Formula, Symmetry, Method, Volume [Å³/atom]
Na2RuI6, R-3, r2SCAN+rVV10, 34.6
ZnHg3CdS5, R3m, r²SCAN, 24.5